According to r2SCAN+rVV10, Ba6Mg23 (Fm-3m) has a bulk modulus of 26 GPa.
According to r2SCAN+rVV10, Sc5Zn2Sb (I4/mcm) has a bulk modulus of 79 GPa.
According to DFT (r2SCAN), Dy2Er3S7 (C2/m) has a bulk modulus of 87 GPa.
According to DFT (r2SCAN), Ta4BeAl (P4/mcc) has a bulk modulus of 193 GPa.